Simulation summary

| crystal | space group | method | remark | net magnetic moment μ [μB/atom] |
|---|---|---|---|---|
| As8 Co1 Ru3 | #10 | r2SCAN | - | 0.00 |
| MgHg2CdTe4 | I-42m | r²SCAN+rVV10 | - | 0.00 |
| indium monosulfide (InS) | #61 | r2SCAN | - | 0.00 |
| B2 Ni4 P1 | #62 | r2SCAN | - | 0.00 |
| As2 In1 Na1 Rb2 | #72 | r²SCAN+rVV10 | - | 0.00 |
| C1 La47 Ni15 Zn1 | #8 | r2SCAN | the magnetic order is undecided | 0.06 |
| Ba2 Cs1 F2 Hg2 Na1 Se2 Te2 | #8 | r²SCAN+rVV10 | - | 0.00 |
| Ge13 Os4 Sm3 | #223 | r2SCAN | 4f moments left out | 0.00 |
| Cl1 Cs2 La1 O12 Sb4 | #148 | r²SCAN+rVV10 | - | 0.00 |
| PdHfF8 | C2/m | r²SCAN+rVV10 | - | 0.00 |
| Co6 Fe4 Mn1 Si1 | #12 | r2SCAN | - | 2.07 |
| Ag1 B2 O6 V1 | #36 | r2SCAN | - | 0.00 |
| As12 Ga23 Ge2 P11 | #156 | HSE06 | - | 0.00 |
| NaMg3Ti7SiO16 | P1 | r²SCAN+U | - | 0.00 |
| Zr2Re7N14 | C2221 | PBEsol | - | 0.00 |
| Ag1 Li3 Sr2 Te4 | #164 | r²SCAN+rVV10 | - | 0.00 |
| Ti4GaPb2C2 | P63/mmc | r2SCAN | - | 0.00 |
| yttrium sulfate (Y₂(SO₄)₃) | #167 | r2SCAN | - | 0.00 |
| As2 Cs2 Ga1 Li1 | #72 | optB86b-vdW | - | 0.00 |
| Ni3ReTe8 | P-3m1 | r2SCAN | - | 0.00 |
| Lu2 O12 Si3 Sr3 | #230 | r²SCAN+rVV10 | - | 0.00 |
| Mo2 N3 | #194 | r²SCAN+rVV10 | - | 0.00 |
| NaNbSiSb | P4/nmm | r²SCAN+rVV10 | - | 0.00 |
| Al15 Be1 Co16 | #65 | r2SCAN | - | 0.00 |
| RaCa7W8O32 | P-4 | r²SCANh | - | 0.00 |
| arsenic dioxide (AsO₂) | #62 | r²SCAN+rVV10 | - | 0.00 |
| MgAl2O4 | I41/amd | r2SCAN | - | 0.00 |
| Ni8 Pt1 Sc3 | #160 | r2SCAN | the magnetic order is undecided | 0.14 |
| Bi1 Hf2 Lu1 Pt3 Sn2 | #119 | r2SCAN | - | 0.00 |
| Sr3Ga2As2S2 | R-3m | r2SCAN | - | 0.00 |
| Ga3 Ho1 | #221 | HSE06 | 4f moments left out | 0.00 |
| Li2SnTe2 | Pnma | r²SCAN+rVV10 | - | 0.00 |